Computed values

Crystal & Space group & System & Theory & Remark & Electron effective mass m* [mₑ] & experiment \\
\hline
tetragonal BaO$_{6}$SrZr$_{2}$ & P4/mmm & - & RPBE & - & 0.50 & - \\
WO3 & Cmcm & +3% shear strain between [001] and [100] & DFT-PBE & - & 0.37 & unstrained WO3 (P21/c): electron mass = 0.9 m_e (298 K, approximate value) \\
cubic Al$_{4}$MgO$_{8}$Zn & F$\bar{4}$3m & +1% (111) biaxial strain & DFT-PBE & - & 0.35 & - \\
tetragonal MgO$_{2}$Sn & P4mm & using the CdSnO$_{2}$ cell parameters & vdW-DF2 & - & 0.57 & - \\
NaBaZrBiO6 & P4/nmm & -0.5% uniaxial strain along [110] & DFT-PBE & - & 0.38 & - \\
cubic TiSiO$_{4}$ (titanium orthosilicate) & F$\bar{4}$3m & pressure: 2 GPa & DFT-PBEsol & doubtful & 3.48 & - \\
NaTcO4 & I41/a & at 3 GPa & BLYP & - & 2.54 & - \\
CdZn4S5 & P3m1 & +1% biaxial strain in the (0001) plane & DFT-PBE & - & 0.19 & - \\